Relaxed structures from a DFT study of Ga on Si's site near the interface of Si3N4 on the polar faces of Al0.25Ga0.75N

They can include metastable forms and reference structures, such as a clean host or a free molecule. Learned potentials proposed many of the starting structures, and made any amorphous part.

A periodic cell (Al20Ga56H21N146Si49, charge -3), relaxed in r2SCAN:
292
Lattice="11.4786 0 0 -0.4415 11.4701 0 -0.3003 -0.2072 23.7841" pbc="T T T"
H 7.149 10.304 0.013
N 10.124 1.171 0.493
N 9.09 4.344 0.722
N 3.741 2.694 0.849
N 6.008 5.004 0.826
N 4.238 11.043 0.752
N 6.893 1.957 0.891
N 0.669 3.466 0.858
N 5.14 8.011 0.912
N 2.01 8.837 0.853
N 10.455 9.638 0.883
N 1.563 0.378 0.953
N -0.21 6.568 0.953
N 8.194 7.343 0.983
N 7.383 10.393 1
N 2.991 5.79 1.123
Ga 8.665 2.45 1.21
Al 0.327 1.648 1.335
Al 9.162 10.954 1.303
Ga 6.449 0.239 1.418
Ga 3.298 0.864 1.395
Ga 5.591 3.175 1.417
Al 0.741 10.148 1.404
Ga 2.468 4.046 1.472
Ga 10.839 4.751 1.508
Ga 7.763 5.519 1.473
Al 4.687 6.238 1.475
Ga 1.644 7.01 1.461
Ga 9.978 7.87 1.52
Ga 6.88 8.612 1.532
Ga 3.797 9.303 1.459
N 9.151 10.915 3.245
N 0.294 1.718 3.281
N 8.724 2.485 3.275
N 0.786 10.047 3.334
N 6.456 0.167 3.385
N 3.43 0.922 3.372
N 5.587 3.3 3.392
N 2.502 4.01 3.44
N 10.89 4.779 3.419
N 7.763 5.517 3.412
N 4.772 6.31 3.406
N 9.996 7.84 3.441
N 3.818 9.292 3.409
N 1.65 7.093 3.453
N 6.867 8.592 3.457
Ga 1.625 0.418 3.897
Ga 10.03 1.219 3.939
Ga 6.933 1.983 3.905
Al 2.978 5.797 3.897
Ga 3.836 2.718 3.989
Ga 0.743 3.468 4
Ga 9.122 4.241 3.993
Al 6.024 5.031 3.99
Ga -0.119 6.569 4.027
Ga 8.226 7.315 4.023
Al 5.142 8.061 4.014
Al 2.068 8.837 4.008
Ga 10.475 9.651 3.966
Ga 7.387 10.408 3.967
Ga 4.276 11.111 4.021
N 1.652 0.439 5.888
N 10.054 1.207 5.903
N 6.943 1.933 5.902
N 3.853 2.723 5.94
N 9.198 4.277 5.944
N 6.06 5.021 5.878
N 2.956 5.816 5.851
N 5.142 8.113 5.899
N 2.121 8.838 5.912
N 10.491 9.642 5.914
N 7.378 10.433 5.928
N 0.733 3.514 5.955
N -0.084 6.534 5.981
N 8.271 7.338 5.956
N 4.325 11.106 5.984
Al 6.505 0.194 6.524
Ga 8.714 2.472 6.516
Ga 5.629 3.233 6.529
Ga 2.532 4.029 6.523
Al 10.938 4.774 6.537
Ga 7.822 5.533 6.52
Ga 4.727 6.299 6.515
Al 1.681 7.07 6.481
Ga 10.062 7.856 6.537
Ga 6.924 8.63 6.517
Al 3.852 9.349 6.525
Ga 3.412 0.939 6.555
Ga 0.344 1.71 6.56
Ga 0.792 10.13 6.551
Ga 9.163 10.903 6.55
N 6.518 0.203 8.432
N 10.972 4.771 8.431
N 1.71 7.077 8.371
N 3.908 9.315 8.411
N 3.404 0.983 8.516
N 0.397 1.683 8.528
N 8.737 2.487 8.457
N 5.615 3.271 8.491
N 2.597 3.99 8.488
N 7.802 5.537 8.452
N 4.811 6.301 8.477
N 10.08 7.897 8.478
N 6.923 8.615 8.459
N 0.827 10.175 8.517
N 9.188 10.905 8.497
Ga 9.179 4.296 9.036
Ga -0.056 6.589 9.017
Ga 8.292 7.343 9.022
Al 5.206 8.075 9.033
Ga 10.068 1.224 9.113
Ga 6.966 1.988 9.092
Al 3.887 2.737 9.095
Ga 0.829 3.499 9.134
Al 6.087 5.018 9.064
Ga 3.007 5.801 9.086
Ga 2.14 8.839 9.095
Ga 7.409 10.396 9.091
Ga 4.294 11.121 9.063
Al 1.701 0.439 9.154
Ga 10.538 9.682 9.184
N -0.012 6.638 10.933
N 8.341 7.362 10.925
N 5.22 8.077 10.912
N 10.069 1.296 11.046
N 3.917 2.742 10.983
N 9.197 4.309 10.95
N 6.129 4.992 10.956
N 2.973 5.838 11.027
N 2.194 8.795 11.044
N 7.441 10.402 11.045
N 4.275 11.043 10.998
N 1.683 0.444 11.053
N 7.054 1.983 11.054
N 0.83 3.485 11.131
N 10.557 9.748 11.186
Ga 10.975 4.861 11.523
Ga 6.479 0.169 11.579
Al 0.359 1.692 11.638
Al 8.799 2.583 11.593
Ga 5.674 3.215 11.635
Ga 7.867 5.606 11.614
Ga 4.787 6.27 11.574
Ga 10.098 7.895 11.589
Ga 6.992 8.586 11.572
Al 3.939 9.264 11.592
Ga 3.466 0.951 11.708
Al 1.677 7.07 11.655
Ga 2.635 4.045 11.767
Ga 0.951 10.109 11.822
Ga 9.144 11.026 11.77
H 0.241 1.449 13.204
H 3.616 1.081 13.261
N 6.181 0.067 13.406
N 8.993 2.971 13.391
N 10.826 5.222 13.425
N 7.016 8.272 13.449
N 8.107 5.756 13.525
N 5.048 6.131 13.461
N 1.413 7.187 13.512
N 10.003 7.831 13.471
N 4.095 8.723 13.519
N 3.068 4.262 13.599
N 5.667 3.151 13.717
N 1.591 9.871 13.703
N 9.11 0.014 13.763
H 6.648 3.409 13.888
H 0.03 4.559 13.858
H 4.296 9.652 13.928
Si 9.212 4.581 13.979
Si 8.426 7.408 14.029
Si -0.194 6.862 14.087
Si 5.521 7.639 14.059
H 0.529 2.671 14.22
Si 4.643 4.661 14.225
Si 2.405 8.39 14.27
H 9.415 10.995 14.346
Si 5.747 1.384 14.477
Si 7.057 11.196 14.45
Si 8.947 1.743 14.57
N 0.635 3.438 14.89
Si 0.875 10.663 14.973
N 7.381 1.389 15.148
Si 2.265 3.909 15.052
N 1.577 0.846 15.317
N 10.664 10.687 15.449
N 3.444 2.737 15.649
N 9.347 4.341 15.64
N 4.772 0.501 15.706
N 10.218 1.872 15.73
N 8.511 7.808 15.73
N 6.7 10.168 15.724
N -0.351 6.777 15.809
N 5.724 7.663 15.765
N 2.864 8.151 15.936
Si 10.766 3.478 16.034
N 4.809 4.825 15.957
Si -0.032 0.81 16.133
Si 3.111 1.171 16.075
N 2.113 5.354 16.058
H 9.121 5.052 16.328
Si 7.099 8.582 16.304
N 1.274 10.032 16.523
Si 4.389 7.959 16.741
Si 5.411 10.913 16.723
Si 4.59 3.324 16.843
Si 9.842 7.496 16.8
Si 0.664 5.787 16.855
Si 3.504 5.383 17.036
H 6.58 2.255 17.066
Si -0.344 10.165 17.074
Si 2.623 9.431 17.233
N 4.35 9.654 17.247
N -0.012 4.216 17.373
N 5.738 2.393 17.625
N -0.071 0.275 17.807
N 2.802 1.239 17.752
H 6.923 6.088 17.804
N 10.371 8.873 17.774
N 6.922 0.11 17.968
N 3.44 3.959 17.962
N 9.483 6.333 17.986
N 3.979 6.742 17.973
N 7.151 8.806 17.991
H 2.19 0.533 18.144
N 0.746 6.754 18.256
Si 2.664 2.657 18.738
Si 7.46 10.393 18.708
Si 8.01 5.847 18.8
N 9.989 2.346 18.878
N 2.186 9.249 18.874
Si 6.072 1.252 19.035
H 9.062 2.785 19.02
Si -0.266 3.598 19.003
Si 10.427 0.723 19.23
Si 10.719 6.398 19.226
Si 1.75 7.666 19.252
N 9.067 10.673 19.3
N 8.25 4.357 19.422
N 1.113 2.664 19.47
Si 10.218 9.247 19.524
Si 6.603 8.179 19.561
Si 4.429 6.325 19.731
N 4.995 -0.004 19.788
N -0.277 4.984 19.984
N 3.72 2.496 20.081
N 5.517 4.887 20.055
N 7.6 6.962 20.123
N 4.982 7.987 20.072
N 6.728 2.156 20.247
N 10.096 7.685 20.224
N 6.696 9.831 20.153
Si 6.977 3.821 20.328
N 3.132 5.355 20.383
N 0.032 9.931 20.409
Si 1.776 10.05 20.445
N 2.223 0.33 20.456
Si 3.843 0.889 20.648
Si 4.835 9.816 20.634
Si 4.161 4.037 20.667
N 1.576 7.524 20.84
Si 1.13 1.588 20.859
H -0.338 10.751 20.902
N 11.003 0.93 21.028
Ga 1.381 5.649 20.969
Si 8.767 7.423 21.325
H 7.653 1.001 21.502
N 3.224 9.881 21.513
Si 7.322 10.174 21.757
N 8.375 0.364 21.935
N 7.229 4.136 22.139
N 8.315 8.849 22.155
Si 9.801 1.28 22.323
N 1.627 2.494 22.29
N 5.585 10.2 22.26
N 4.077 0.996 22.363
N 10.071 3.063 22.39
N 4.359 3.769 22.366
N 9.337 6.03 22.374
H 5.524 6.128 22.468
N 0.602 5.132 22.623
H -0.14 7.7 22.572
Si 8.832 4.349 22.685
Si 5.739 4.703 22.828
Si 4.063 10.852 22.762
Si 3.365 2.457 22.887
Si 0.305 3.494 22.88
Si -0.532 6.342 22.968
H 1.769 8.579 23.614
H 10.062 9.328 23.645
H 7.931 7.229 23.748
H 4.875 7.838 23.674

A periodic cell (Al20Ga56H21N146Si49, charge -2, net moment 1 μB), relaxed in r2SCAN:
292
Lattice="11.4786 0 0 -0.4415 11.4701 0 -0.3003 -0.2072 23.7841" pbc="T T T"
H 7.159 10.299 0.01
N 10.136 1.161 0.489
N 9.103 4.338 0.719
N 4.246 11.035 0.743
N 6.021 4.996 0.834
N 1.572 0.371 0.947
N 6.902 1.951 0.875
N 3.753 2.685 0.851
N 0.682 3.457 0.861
N -0.189 6.56 0.947
N 5.152 8.004 0.916
N 2.022 8.833 0.864
N 10.466 9.63 0.883
N 8.207 7.335 0.98
N 7.393 10.385 0.996
N 3.003 5.784 1.093
Ga 8.671 2.443 1.219
Al 0.339 1.639 1.344
Al 9.172 10.945 1.31
Ga 6.46 0.235 1.419
Ga 3.304 0.855 1.403
Ga 5.603 3.164 1.429
Al 0.75 10.145 1.413
Ga 2.483 4.045 1.478
Ga 10.851 4.744 1.514
Ga 7.777 5.514 1.482
Al 4.693 6.233 1.481
Ga 1.665 7.004 1.473
Ga 9.992 7.862 1.521
Ga 6.891 8.605 1.537
Ga 3.81 9.298 1.468
N 9.157 10.911 3.245
N 0.3 1.713 3.283
N 8.729 2.481 3.273
N 0.791 10.044 3.338
N 6.462 0.165 3.382
N 3.435 0.918 3.373
N 5.594 3.295 3.395
N 2.509 4.01 3.44
N 10.896 4.775 3.419
N 7.769 5.513 3.414
N 4.773 6.305 3.408
N 10.004 7.834 3.439
N 3.825 9.29 3.412
N 1.66 7.087 3.456
N 6.874 8.588 3.458
Ga 1.631 0.414 3.906
Ga 10.035 1.215 3.943
Ga 6.938 1.978 3.915
Al 2.984 5.792 3.918
Ga 3.841 2.715 3.995
Ga 0.75 3.464 4.004
Ga 9.127 4.237 3.998
Al 6.028 5.027 3.995
Ga -0.112 6.565 4.033
Ga 8.233 7.312 4.028
Al 5.147 8.057 4.018
Al 2.074 8.834 4.013
Ga 10.48 9.646 3.97
Ga 7.391 10.405 3.97
Ga 4.282 11.109 4.026
N 1.653 0.438 5.891
N 10.053 1.206 5.904
N 6.943 1.933 5.906
N 3.853 2.723 5.943
N 9.198 4.276 5.946
N 6.06 5.021 5.881
N 2.957 5.815 5.861
N 5.142 8.112 5.902
N 2.122 8.837 5.915
N 10.491 9.641 5.916
N 7.377 10.433 5.93
N 0.734 3.514 5.957
N -0.083 6.533 5.984
N 8.271 7.338 5.958
N 4.326 11.106 5.987
Al 6.505 0.194 6.529
Ga 8.714 2.472 6.521
Ga 5.629 3.234 6.535
Ga 2.532 4.027 6.531
Al 10.938 4.774 6.54
Ga 7.821 5.533 6.524
Ga 4.729 6.299 6.522
Al 1.68 7.071 6.487
Ga 10.062 7.856 6.54
Ga 6.923 8.629 6.521
Al 3.852 9.348 6.528
Ga 3.413 0.939 6.559
Ga 0.343 1.71 6.563
Ga 0.792 10.13 6.554
Ga 9.162 10.903 6.552
N 6.513 0.206 8.438
N 10.967 4.773 8.434
N 1.704 7.079 8.377
N 3.904 9.317 8.415
N 3.4 0.986 8.52
N 0.391 1.686 8.529
N 8.731 2.489 8.46
N 5.61 3.274 8.496
N 2.592 3.992 8.494
N 7.796 5.54 8.457
N 4.806 6.304 8.483
N 10.074 7.899 8.481
N 6.917 8.617 8.462
N 0.822 10.178 8.519
N 9.181 10.907 8.499
Ga 9.173 4.298 9.035
Ga -0.063 6.592 9.017
Ga 8.284 7.346 9.025
Al 5.2 8.077 9.036
Ga 10.062 1.227 9.111
Ga 6.96 1.991 9.096
Al 3.883 2.739 9.1
Ga 0.823 3.501 9.135
Al 6.08 5.021 9.068
Ga 3.002 5.804 9.089
Ga 2.134 8.843 9.094
Ga 7.403 10.398 9.093
Ga 4.288 11.124 9.064
Al 1.696 0.443 9.153
Ga 10.532 9.684 9.18
N -0.025 6.644 10.934
N 8.326 7.371 10.931
N 5.208 8.08 10.919
N 10.06 1.301 11.045
N 3.91 2.749 10.991
N 9.186 4.314 10.951
N 6.116 5 10.964
N 2.963 5.843 11.032
N 2.183 8.802 11.046
N 7.429 10.406 11.05
N 4.264 11.049 11.001
N 1.676 0.453 11.054
N 7.041 1.991 11.062
N 0.821 3.489 11.135
N 10.547 9.754 11.183
Ga 10.964 4.865 11.515
Ga 6.467 0.176 11.577
Al 0.348 1.696 11.636
Al 8.789 2.587 11.589
Ga 5.664 3.225 11.642
Ga 7.857 5.611 11.608
Ga 4.775 6.276 11.581
Ga 10.084 7.903 11.584
Ga 6.977 8.592 11.578
Al 3.927 9.271 11.588
Ga 3.457 0.957 11.71
Al 1.664 7.077 11.65
Ga 2.624 4.051 11.763
Ga 0.938 10.119 11.809
Ga 9.135 11.031 11.761
H 0.224 1.448 13.203
H 3.614 1.091 13.266
N 6.163 0.079 13.407
N 8.984 2.972 13.389
N 10.808 5.23 13.418
N 8.086 5.76 13.523
N 5.023 6.14 13.478
N 1.394 7.202 13.51
N 9.981 7.841 13.47
N 6.99 8.278 13.465
N 4.077 8.734 13.527
N 3.049 4.268 13.602
N 5.65 3.174 13.749
N 1.574 9.893 13.699
N 9.094 0.019 13.759
H 0.011 4.568 13.849
H 6.631 3.439 13.913
H 4.279 9.668 13.923
Si 9.194 4.586 13.968
Si 8.406 7.409 14.024
Si -0.215 6.869 14.072
Si 5.495 7.646 14.07
H 0.497 2.671 14.198
Si 4.612 4.68 14.247
Si 2.379 8.412 14.253
H 9.398 11.001 14.338
Si 7.041 11.202 14.442
Si 5.74 1.401 14.475
Si 8.931 1.741 14.563
N 0.606 3.434 14.875
Si 2.233 3.906 15.037
Si 0.864 10.695 14.962
N 7.368 1.391 15.151
N 1.566 0.876 15.318
N 10.655 10.701 15.446
N 9.321 4.342 15.63
N 4.766 0.53 15.714
N 10.191 1.866 15.738
N 3.432 2.771 15.67
N 8.487 7.807 15.73
N 6.684 10.171 15.718
N -0.382 6.772 15.794
N 5.69 7.661 15.796
N 2.828 8.184 15.931
Si 10.735 3.47 16.014
N 4.756 4.885 16.003
N 2.061 5.349 16.039
Si -0.045 0.822 16.137
Si 3.105 1.197 16.073
H 9.102 5.056 16.316
Si 7.082 8.589 16.303
N 1.266 10.08 16.52
Si 4.339 8.007 16.722
Si 5.418 10.942 16.715
Si 0.611 5.762 16.829
Si 9.827 7.5 16.782
Si 4.565 3.364 16.871
Si 3.413 5.393 17.048
H 6.556 2.294 17.057
Si -0.355 10.172 17.061
Si 2.615 9.493 17.215
N 4.342 9.688 17.235
N -0.048 4.189 17.364
N 5.721 2.42 17.633
N -0.076 0.272 17.814
N 2.787 1.249 17.751
H 6.918 6.108 17.824
N 10.39 8.862 17.761
N 6.942 0.124 17.966
N 3.401 3.986 17.994
N 9.493 6.338 17.976
N 7.16 8.816 17.987
H 2.13 0.566 18.111
N 3.727 6.812 18.056
N 0.772 6.715 18.234
Si 2.643 2.656 18.745
Si 7.479 10.397 18.704
Si 8.027 5.851 18.798
N 9.974 2.311 18.911
N 2.227 9.193 18.852
Si 6.088 1.268 19.027
H 9.04 2.73 19.032
Si -0.294 3.566 18.991
Si 2.044 7.508 19.024
Si 10.743 6.396 19.192
Si 10.438 0.695 19.256
N 9.094 10.639 19.312
N 8.254 4.357 19.408
N 1.097 2.658 19.483
Si 10.263 9.223 19.506
Si 6.638 8.181 19.555
N 5.012 0.012 19.776
Si 4.49 6.312 19.799
N 5.522 4.887 20.049
N -0.293 4.968 19.954
N 3.713 2.514 20.081
N 7.644 6.972 20.119
N 5.018 7.967 20.062
N 6.708 9.834 20.148
N 10.163 7.663 20.227
N 6.728 2.164 20.251
Si 7.002 3.818 20.337
N 2.248 0.333 20.422
N 3.149 5.399 20.424
N 0.109 9.868 20.397
Si 1.835 10.065 20.375
Si 3.861 0.904 20.639
Si 4.868 9.845 20.626
Si 4.167 4.036 20.684
N 1.729 7.392 20.704
Si 1.136 1.565 20.866
Ga 1.324 5.531 20.914
N 11.024 0.88 21.044
H -0.273 10.633 20.967
Si 8.811 7.416 21.325
H 7.661 0.995 21.527
N 3.247 9.867 21.476
Si 7.348 10.17 21.755
N 8.391 0.356 21.931
N 7.245 4.146 22.134
N 8.356 8.851 22.134
N 5.601 10.199 22.25
Si 9.818 1.261 22.341
N 1.641 2.475 22.289
N 4.087 0.986 22.351
N 10.086 3.046 22.384
N 4.378 3.757 22.367
N 9.368 6.024 22.37
H 5.527 6.111 22.468
H -0.065 7.661 22.546
N 0.617 5.102 22.606
Si 8.851 4.342 22.692
Si 5.755 4.692 22.85
Si 4.074 10.843 22.758
Si 3.377 2.443 22.895
Si 0.315 3.467 22.891
Si -0.501 6.321 22.972
H 1.78 8.581 23.626
H 10.073 9.326 23.645
H 7.942 7.214 23.745
H 4.884 7.829 23.677

A periodic cell (Al20Ga56H21N146Si49, charge -1), relaxed in r2SCAN:
292
Lattice="11.4786 0 0 -0.4415 11.4701 0 -0.3003 -0.2072 23.7841" pbc="T T T"
H 7.265 10.313 0.02
N 10.183 1.196 0.486
N 0.013 6.654 0.592
N 9.166 4.409 0.677
N 6.982 1.984 0.791
N 3.816 2.72 0.82
N 6.084 5.031 0.758
N 2.114 8.898 0.84
N 10.547 9.685 0.828
N 4.297 11.079 0.772
N 0.733 3.494 0.86
N 8.289 7.377 0.932
N 5.23 8.043 0.908
N 1.625 0.415 0.951
N 3.088 5.807 0.99
N 7.455 10.424 1.006
Ga 8.74 2.5 1.228
Ga 10.124 7.862 1.348
Al 9.236 10.972 1.311
Ga 6.525 0.28 1.414
Ga 3.352 0.899 1.419
Al 0.388 1.672 1.359
Ga 5.673 3.195 1.379
Ga 2.555 4.09 1.447
Ga 10.947 4.874 1.394
Ga 7.83 5.571 1.438
Al 4.758 6.268 1.446
Ga 1.771 7.051 1.38
Al 0.827 10.186 1.408
Ga 6.972 8.635 1.539
Ga 3.889 9.333 1.486
N 9.217 10.937 3.235
N 0.348 1.748 3.28
N 8.783 2.516 3.251
N 5.652 3.323 3.349
N 10.957 4.844 3.316
N 10.089 7.847 3.309
N 0.852 10.074 3.324
N 6.519 0.207 3.368
N 3.484 0.955 3.376
N 2.566 4.051 3.405
N 7.818 5.547 3.368
N 4.824 6.331 3.373
N 1.726 7.115 3.383
N 3.888 9.32 3.417
N 6.937 8.615 3.451
Ga 1.679 0.444 3.912
Ga 10.086 1.242 3.94
Ga 6.989 2.016 3.918
Ga 9.196 4.286 3.946
Al 3.036 5.827 3.907
Ga 10.538 9.652 3.931
Ga 3.895 2.754 3.979
Ga 0.796 3.515 3.961
Al 6.082 5.056 3.969
Ga -0.042 6.608 3.99
Ga 8.32 7.343 3.976
Al 5.207 8.079 4.01
Al 2.129 8.856 3.995
Ga 7.446 10.435 3.964
Ga 4.336 11.145 4.026
N 2.995 5.842 5.844
N 1.69 0.459 5.891
N 10.091 1.227 5.896
N 6.982 1.958 5.897
N 3.891 2.749 5.927
N 0.77 3.543 5.921
N 9.248 4.3 5.901
N 6.102 5.042 5.857
N -0.036 6.557 5.945
N 8.329 7.36 5.915
N 5.186 8.13 5.892
N 2.16 8.853 5.899
N 10.532 9.653 5.884
N 7.417 10.455 5.92
N 4.364 11.129 5.982
Al 6.543 0.214 6.526
Ga 8.756 2.499 6.508
Ga 5.665 3.258 6.529
Ga 2.566 4.051 6.517
Al 10.979 4.801 6.52
Ga 7.869 5.556 6.495
Ga 4.769 6.318 6.513
Al 1.718 7.093 6.487
Ga 10.109 7.873 6.529
Ga 6.971 8.643 6.502
Al 3.889 9.366 6.521
Ga 0.828 10.145 6.548
Ga 9.206 10.916 6.541
Ga 3.45 0.964 6.559
Ga 0.381 1.737 6.554
N 6.536 0.216 8.431
N 10.992 4.789 8.417
N 7.825 5.553 8.432
N 1.727 7.094 8.379
N 6.944 8.625 8.447
N 3.922 9.328 8.412
N 3.421 1.001 8.524
N 0.417 1.699 8.527
N 8.756 2.502 8.452
N 5.629 3.284 8.489
N 2.611 4.006 8.482
N 4.827 6.314 8.474
N 10.107 7.91 8.473
N 0.846 10.19 8.522
N 9.212 10.913 8.493
Ga 9.2 4.312 9.028
Ga -0.038 6.601 9.026
Ga 8.316 7.359 9.014
Al 5.221 8.089 9.028
Ga 10.087 1.235 9.107
Ga 6.979 1.999 9.089
Al 3.897 2.757 9.104
Ga 0.842 3.516 9.133
Al 6.106 5.032 9.051
Ga 3.021 5.813 9.091
Ga 2.154 8.855 9.113
Ga 7.427 10.408 9.081
Ga 4.308 11.134 9.064
Al 1.717 0.452 9.168
Ga 10.559 9.691 9.192
N 9.198 4.314 10.95
N 6.13 5.001 10.944
N -0.012 6.64 10.948
N 8.349 7.38 10.921
N 5.213 8.085 10.914
N 10.07 1.295 11.05
N 3.904 2.765 11.003
N 2.967 5.84 11.039
N 7.434 10.411 11.041
N 4.265 11.048 11.002
N 1.686 0.451 11.089
N 7.041 1.984 11.059
N 0.82 3.494 11.133
N 2.183 8.804 11.079
N 10.56 9.752 11.21
Ga 10.97 4.867 11.533
Ga 6.468 0.169 11.584
Al 8.789 2.58 11.576
Ga 5.67 3.23 11.635
Ga 7.864 5.621 11.585
Ga 4.785 6.271 11.563
Ga 10.105 7.897 11.608
Ga 6.988 8.595 11.56
Al 3.932 9.267 11.608
Ga 3.474 0.966 11.711
Al 0.353 1.705 11.653
Al 1.672 7.069 11.681
Ga 2.605 4.057 11.793
Ga 9.134 11.025 11.76
Ga 0.947 10.115 11.873
H 0.228 1.504 13.228
H 3.692 1.112 13.282
N 6.11 0.022 13.413
N 8.953 2.946 13.378
N 6.989 8.282 13.442
N 10.8 5.2 13.458
N 8.082 5.772 13.497
N 5.011 6.112 13.459
N 10.004 7.813 13.499
N 1.399 7.15 13.55
N 4.065 8.697 13.551
N 5.579 3.146 13.727
N 2.95 4.284 13.665
N 9.036 -0.004 13.795
N 1.577 9.829 13.809
H 6.55 3.405 13.942
H -0.014 4.529 13.881
Si 9.153 4.566 13.936
Si 8.405 7.419 14.01
Si 5.498 7.624 14.043
H 4.264 9.63 13.951
Si -0.204 6.837 14.136
Si 4.551 4.661 14.226
H 0.45 2.649 14.309
Si 2.389 8.343 14.319
H 9.335 10.973 14.354
Si 5.63 1.351 14.45
Si 6.97 11.188 14.478
Si 8.856 1.725 14.562
N 0.551 3.394 15.01
N 7.279 1.39 15.139
Si 2.171 3.906 15.135
Si 0.898 10.6 15.107
N 1.534 0.803 15.366
N 10.674 10.648 15.532
N 9.196 4.312 15.6
N 4.679 0.467 15.744
N 3.364 2.734 15.704
N 5.702 7.669 15.747
N 8.477 7.868 15.71
N 10.106 1.834 15.762
N 6.6 10.186 15.78
N -0.374 6.788 15.887
Si 10.614 3.458 16.039
N 4.7 4.832 15.954
N 2.816 8.046 16
Si -0.089 0.807 16.139
Si 3.042 1.163 16.123
H 9.03 5.099 16.215
N 1.945 5.255 16.264
Si 7.05 8.6 16.295
Si 4.38 7.931 16.74
N 1.291 10.014 16.738
Si 4.519 3.341 16.849
Si 9.81 7.583 16.762
Si 5.277 10.871 16.772
H 6.424 2.086 16.933
Si 0.49 5.731 17.044
Si 3.439 5.395 17.082
Si -0.356 10.199 17.156
N 4.25 9.584 17.371
N 11.049 4.209 17.478
Si 2.513 9.164 17.46
N 5.682 2.365 17.58
H 6.783 6.122 17.682
N 2.675 1.285 17.78
N 10.326 8.908 17.798
N -0.132 0.32 17.857
N 9.379 6.445 17.942
N 4.091 6.71 17.938
N 6.858 0.135 18.024
N 7.107 8.795 18.002
N 3.46 3.984 18.058
H 2.099 0.556 18.175
H 8.706 2.09 18.482
N 0.606 6.666 18.517
Si 7.901 5.996 18.63
Si 7.392 10.384 18.729
Si 2.624 2.684 18.774
Si 9.99 3.877 18.911
Si 5.916 1.281 19.009
N 9.595 2.186 18.964
N 8.252 4.393 19.097
N 2.096 8.849 19.181
Si 10.366 0.695 19.275
Si 10.531 6.465 19.262
N 8.996 10.675 19.345
Si 10.121 9.289 19.499
Si 6.539 8.159 19.566
N 1.182 2.864 19.676
Si 4.311 6.345 19.686
N 4.976 -0.042 19.811
Si 1.63 7.257 19.841
N 3.738 2.333 20.02
N 5.427 4.923 20.015
N 10.721 4.95 19.991
N 7.501 6.869 20.099
N 4.933 7.977 20.1
N 6.352 2.484 20.229
N 2.706 5.993 20.195
N 9.892 7.772 20.176
N 6.661 9.791 20.168
Si 7.069 4.052 20.263
N 2.142 0.292 20.379
Si 1.721 10.05 20.437
Ga 1.14 4.63 20.46
N -0.027 9.884 20.456
Si 4.852 3.4 20.597
Si 4.795 9.753 20.65
Si 3.76 0.756 20.652
Si 1.108 1.587 20.868
N 10.97 0.92 21.004
H -0.388 10.698 20.969
Si 8.691 7.385 21.333
N 0.687 7.378 21.447
H 0.139 8.234 21.378
N 3.151 9.864 21.53
Si 7.264 10.115 21.771
N 8.358 0.3 22.014
N 7.346 4.322 22.013
N 8.2 8.764 22.183
H 7.55 0.849 22.328
N 4.059 0.945 22.335
N 4.499 3.662 22.267
N 0.737 4.867 22.328
N 9.514 6.068 22.271
N 5.537 10.165 22.26
Si 9.801 1.263 22.361
N 1.651 2.321 22.357
N 10.09 3.029 22.389
H 5.48 6.154 22.393
Si -0.183 6.257 22.536
Si 8.954 4.415 22.675
Si 5.766 4.756 22.779
Si 4.045 10.829 22.799
Si 3.4 2.426 22.873
Si 0.353 3.362 22.908
H 1.884 8.661 23.601
H 10.189 9.445 23.588
H 7.949 7.319 23.702
H 4.961 7.893 23.67
